{"formula": "HfNi₂B₂", "sg": "I4/mmm", "xc": "PET-OMat-S (machine-learned potential)", "formation enthalpy [eV per atom]": -0.6}
{"formula": "Mn3Al9Si", "sg": "P63/mmc", "case": "Mg substituting for Mn, 1 in 6", "xc": "PBEsol+SOC", "remark": "doubtful: the moment doesn't fit the electron count, so bands are partly filled on this k-mesh", "net spin magnetisation per cell [μ_B]": 4.583, "highest spin moment of any atom [μ_B]": 1.196, "highest atom-resolved orbital moment mL in absolute value [μ_B]": 0.017}
{"formula": "Mg₄IrRh₃", "sg": "R-3m", "case": "substitutional Al on the Mg site (Al(Mg)) (next to 3 Ir and 5 Rh), 1 in 16", "xc": "DFT (r2SCAN)", "density of electronic states g(E) within roughly 0.4 eV on either side of the Fermi level [states/eV per atom]": 0.632}
{"formula": "In₈Bi₃P₅", "sg": "C2", "xc": "PET-OMat-S (machine-learned potential)", "remark": "doubtful: the cell and its end members may not have kept one structure", "mixing energy relative to InBi and InP in the P42/mnm structure [meV atom⁻¹]": 69.12}
{"formula": "Cs2CaCd2Te4", "sg": "C2/m", "case": "neutral Cd interstitial, 36-atom cell", "xc": "hybrid DFT (HSE06)", "maximum atomic displacement in the host lattice [Å]": 0.312}
{"formula": "HfZrMoIr", "sg": "F-43m", "case": "neutral Mo antisite on the Hf site (Mo(Hf)), 32-atom cell, from the pure elements", "xc": "DFT (r2SCAN)", "formation energy E_f [eV]": 0.7}
{"formula": "Nb₂CN", "sg": "Cmc2₁", "case": "substitutional As on the N site (As(N)), 1 in 8", "xc": "r2SCAN+SOC", "remark": "doubtful: it includes the strain energy of another functional's geometry", "substitution energy E_sub [eV]": 3.9}
{"formula": "TiW", "sg": "Pmmn", "case": "neutral vacancy on the Ti sublattice (V(Ti)) (next to 6 Ti and 8 W), 32-atom cell, Ti-rich", "xc": "DFT (r2SCAN)", "formation energy E_f [eV]": 2.3}
{"formula": "FeIn₂Se₄", "sg": "I-42m", "xc": "DFT (r2SCAN)", "cell length a [Å]": 5.811, "c-axis lattice parameter [Å]": 11.57, "D_calc [g/cm3]": 5.109, "mean nearest-neighbour distance [Å]": 2.498, "shortest interatomic distance [Å]": 2.454}
{"formula": "HfTaB₄ (11-20) surface", "sg": "P6/mmm", "case": "6.2 Å film", "xc": "DFT (PBEsol)", "workfunction [eV]": 4.8}
{"formula": "Cr4AlGeC2", "sg": "P-6m2", "xc": "DFT (r2SCAN)", "remark": "doubtful: a missing or small moment may come from starting with too little spin, or none", "formation enthalpy [eV per atom]": 0.0}
{"formula": "Sn₂PtS₆", "case": "2D sheet", "xc": "HSE12", "ionisation energy [eV]": 7.2}
{"formula": "FePt3", "sg": "P4/mmm", "case": "Mn substituting for Fe, 1 in 8", "xc": "DFT (PBEsol)", "density of electronic states g(E) within roughly 0.4 eV on either side of the Fermi level [states/eV per atom]": 0.914, "spin polarization around the Fermi energy [%]": -6.79, "net spin magnetisation per cell [μ_B]": 0.127, "highest spin moment of any atom [μ_B]": 3.799}
{"formula": "PdF₄ (1 0 0) surface", "sg": "Fdd2", "case": "13.8 Å film", "xc": "DFT (PBEsol)", "remark": "doubtful: the gap is so narrow that the bands may be crossed or inverted", "computed bandgap energy [eV]": 0.0}
{"formula": "Zr₄CuAs (1 0 1) surface", "sg": "P4/mcc", "case": "6.2 Å film", "xc": "r2SCAN+SOC", "remark": "doubtful: it includes the strain energy of another functional's geometry", "surface energy σ [J/m2]": 1.7}
{"formula": "SrAu₂ZnGa", "sg": "I-4m2", "case": "neutral Ga antisite on the Au site (Ga(Au)), 25-atom cell", "xc": "hybrid DFT (HSE06)", "density of electronic states g(E) within roughly 0.4 eV on either side of the Fermi level [states/eV per atom]": 0.391}
{"formula": "antifluorite Mg₂C (1 1 0) surface", "case": "11.5 Å film", "xc": "DFT (PBEsol)", "ionisation energy [eV]": 4.0}
{"formula": "Sc5Bi3SbTe", "sg": "Cm", "xc": "DFT (PBEsol)", "average volume per atom [Å³ per atom]": 25}
{"formula": "MgLaInSiO₆", "sg": "I-4", "xc": "LAK", "formation enthalpy [eV per atom]": -2.9}
{"formula": "SmRu₂Ge₂", "sg": "I4/mmm", "xc": "r2SCAN+SOC", "density of electronic states g(E) within roughly 0.2 eV on either side of the Fermi level [states/eV per atom]": 1.100, "highest spin moment of any atom [μ_B]": 5.224, "highest atom-resolved orbital moment mL in absolute value [μ_B]": 0.668}
{"formula": "AsSe₂", "sg": "C2/m", "xc": "r2SCAN+D3(BJ)", "average volume per atom [Å³ per atom]": 26}
{"formula": "TiIn₂", "sg": "Cmmm", "xc": "DFT (PBEsol)", "softest optical mode frequency at q = 0 (negative if unstable) [cm^-1]": 93.70}
{"formula": "BaAu₂VSe₄", "sg": "I222", "xc": "DFT (PBEsol)", "formation enthalpy [eV per atom]": -0.7}
{"formula": "MnGaGe", "sg": "I4/mmm", "case": "(001) surface, 17.2 Å film", "xc": "hybrid DFT (HSE06)", "remark": "doubtful: it includes the strain energy of another functional's geometry", "surface energy σ [J/m2]": 0.6}